Simulation summary

## Sr3W2O9 (space group C2/c, monoclinic)
r2SCAN results
vibrational Helmholtz free energy at 50 K: 62 meV per atom
vibrational Helmholtz free energy at 100 K: 59 meV per atom
vibrational Helmholtz free energy at 200 K: 47 meV per atom
vibrational Helmholtz free energy at 298 K: 27 meV per atom
vibrational Helmholtz free energy at 600 K: -71 meV per atom
vibrational Helmholtz free energy at 1000 K: -257 meV per atom

## Cu3NbTeSe3 (space group R3m)
r2SCAN results
vibrational Helmholtz free energy at 50 K: 28 meV per atom
vibrational Helmholtz free energy at 100 K: 23 meV per atom
vibrational Helmholtz free energy at 200 K: 1 meV per atom
vibrational Helmholtz free energy at 298 K: -32 meV per atom
vibrational Helmholtz free energy at 600 K: -176 meV per atom
vibrational Helmholtz free energy at 1000 K: -427 meV per atom

## praseodymium oxybromide (PrOBr) (space group P4/nmm, tetragonal)
r²SCAN+rVV10 results
vibrational Helmholtz free energy at 50 K: 40 meV per atom
vibrational Helmholtz free energy at 100 K: 36 meV per atom
vibrational Helmholtz free energy at 200 K: 18 meV per atom
vibrational Helmholtz free energy at 298 K: -9 meV per atom
vibrational Helmholtz free energy at 600 K: -134 meV per atom
vibrational Helmholtz free energy at 1000 K: -359 meV per atom

## Gd2MoO3(SeO3)3 (space group P-1, triclinic)
r2SCAN results
vibrational Helmholtz free energy at 50 K: 68 meV per atom
vibrational Helmholtz free energy at 100 K: 66 meV per atom
vibrational Helmholtz free energy at 200 K: 56 meV per atom
vibrational Helmholtz free energy at 298 K: 38 meV per atom
vibrational Helmholtz free energy at 600 K: -52 meV per atom
vibrational Helmholtz free energy at 1000 K: -226 meV per atom

## Heusler Co2TiSn
r2SCAN results
vibrational Helmholtz free energy at 50 K: 36 meV per atom
vibrational Helmholtz free energy at 100 K: 34 meV per atom
vibrational Helmholtz free energy at 200 K: 19 meV per atom
vibrational Helmholtz free energy at 298 K: -6 meV per atom
vibrational Helmholtz free energy at 600 K: -124 meV per atom
vibrational Helmholtz free energy at 1000 K: -341 meV per atom

## FeZr3F15 (space group R-3c, rhombohedral)
r²SCAN+U results
vibrational Helmholtz free energy at 50 K: 56 meV per atom
vibrational Helmholtz free energy at 100 K: 54 meV per atom
vibrational Helmholtz free energy at 200 K: 44 meV per atom
vibrational Helmholtz free energy at 298 K: 27 meV per atom
vibrational Helmholtz free energy at 600 K: -67 meV per atom
vibrational Helmholtz free energy at 1000 K: -248 meV per atom

## Cs3B6H12Se4Br (space group P63mc, hexagonal)
r2SCAN results
vibrational Helmholtz free energy at 50 K: 147 meV per atom
vibrational Helmholtz free energy at 100 K: 143 meV per atom
vibrational Helmholtz free energy at 200 K: 131 meV per atom
vibrational Helmholtz free energy at 298 K: 113 meV per atom
vibrational Helmholtz free energy at 600 K: 31 meV per atom
vibrational Helmholtz free energy at 1000 K: -121 meV per atom

## AlMoO3 (space group P21/m)
r²SCAN+U results
vibrational Helmholtz free energy at 50 K: 79 meV per atom
vibrational Helmholtz free energy at 100 K: 78 meV per atom
vibrational Helmholtz free energy at 200 K: 72 meV per atom
vibrational Helmholtz free energy at 298 K: 60 meV per atom
vibrational Helmholtz free energy at 600 K: -11 meV per atom
vibrational Helmholtz free energy at 1000 K: -158 meV per atom

## MgTi2O5 (space group Cmc21)
r2SCAN results
vibrational Helmholtz free energy at 50 K: 74 meV per atom
vibrational Helmholtz free energy at 100 K: 73 meV per atom
vibrational Helmholtz free energy at 200 K: 67 meV per atom
vibrational Helmholtz free energy at 298 K: 53 meV per atom
vibrational Helmholtz free energy at 600 K: -22 meV per atom
vibrational Helmholtz free energy at 1000 K: -176 meV per atom

## K2AlF5·H2O (space group Cmcm, orthorhombic)
r2SCAN results
vibrational Helmholtz free energy at 50 K: 101 meV per atom
vibrational Helmholtz free energy at 100 K: 98 meV per atom
vibrational Helmholtz free energy at 200 K: 86 meV per atom
vibrational Helmholtz free energy at 298 K: 66 meV per atom
vibrational Helmholtz free energy at 600 K: -30 meV per atom
vibrational Helmholtz free energy at 1000 K: -208 meV per atom

## Cu2HgSnTe2S2 (space group Fmm2, orthorhombic)
r²SCAN+rVV10 results
vibrational Helmholtz free energy at 50 K: 24 meV per atom
vibrational Helmholtz free energy at 100 K: 18 meV per atom
vibrational Helmholtz free energy at 200 K: -8 meV per atom
vibrational Helmholtz free energy at 298 K: -46 meV per atom
vibrational Helmholtz free energy at 600 K: -204 meV per atom
vibrational Helmholtz free energy at 1000 K: -472 meV per atom

## CuMo2SbO8 (space group C2/c, monoclinic)
r2SCAN results
vibrational Helmholtz free energy at 50 K: 66 meV per atom
vibrational Helmholtz free energy at 100 K: 64 meV per atom
vibrational Helmholtz free energy at 200 K: 54 meV per atom
vibrational Helmholtz free energy at 298 K: 36 meV per atom
vibrational Helmholtz free energy at 600 K: -55 meV per atom
vibrational Helmholtz free energy at 1000 K: -230 meV per atom

## EuPSe3 (space group P21/c, monoclinic)
r²SCAN+rVV10 results
vibrational Helmholtz free energy at 50 K: 31 meV per atom
vibrational Helmholtz free energy at 100 K: 25 meV per atom
vibrational Helmholtz free energy at 200 K: 2 meV per atom
vibrational Helmholtz free energy at 298 K: -33 meV per atom
vibrational Helmholtz free energy at 600 K: -179 meV per atom
vibrational Helmholtz free energy at 1000 K: -433 meV per atom

## Sc3S2 (space group R-3m, rhombohedral)
r2SCAN results
vibrational Helmholtz free energy at 50 K: 41 meV per atom
vibrational Helmholtz free energy at 100 K: 39 meV per atom
vibrational Helmholtz free energy at 200 K: 26 meV per atom
vibrational Helmholtz free energy at 298 K: 4 meV per atom
vibrational Helmholtz free energy at 600 K: -108 meV per atom
vibrational Helmholtz free energy at 1000 K: -314 meV per atom

## CaZrO3 (space group Cmcm)
r2SCAN results
vibrational Helmholtz free energy at 50 K: 62 meV per atom
vibrational Helmholtz free energy at 100 K: 61 meV per atom
vibrational Helmholtz free energy at 200 K: 52 meV per atom
vibrational Helmholtz free energy at 298 K: 36 meV per atom
vibrational Helmholtz free energy at 600 K: -50 meV per atom
vibrational Helmholtz free energy at 1000 K: -221 meV per atom

## CaZrGeO5 (space group P-1, triclinic)
r2SCAN results
vibrational Helmholtz free energy at 50 K: 68 meV per atom
vibrational Helmholtz free energy at 100 K: 66 meV per atom
vibrational Helmholtz free energy at 200 K: 57 meV per atom
vibrational Helmholtz free energy at 298 K: 41 meV per atom
vibrational Helmholtz free energy at 600 K: -46 meV per atom
vibrational Helmholtz free energy at 1000 K: -216 meV per atom